DFT results

Calculations on a random alloy of Sr0.65Ba0.35WO4 (I41/a) with HSE06 hybrid DFT yield a calculated band gap of 6.16 eV.

Calculations on a Nb atom occupying a Hf lattice site in ordered Hf₀.₈₇₅Ti₀.₁₂₅O₂ (P1) (Wyck. 1a, frac. coords. 0.48 0.48 0.5) with r2SCAN with HSE06 band edges yield a zero phonon line (hole capture at charge 0) of 3.79 eV, a relaxation energy (hole capture at charge 0) of 0.60 eV, a mean phonon energy (hole capture at charge 0) of 73 meV, a lower bound on the Huang Rhys factor (hole capture at charge 0) of 8.3, a classical barrier to nonradiative capture (hole capture at charge 0) of 4.20 eV and an emission peak if radiative (hole capture at charge 0) of 3.19 eV.

Calculations on a Cl atom occupying an O lattice site in Na₂HgO₂ (I4/mmm) with r2SCAN with HSE06 band edges yield a transition level above valence band (+1/0) of 1.89 eV, a transition level below conduction band (+1/0) of 1.07 eV, a transition level above valence band (0/-1) of 2.41 eV and a transition level below conduction band (0/-1) of 0.54 eV.

With HSE06 hybrid DFT, we obtain for ordered Sr₀.₅Ca₀.₅Br₂ (P2/m) a calculated layer band gap of 6.30 eV.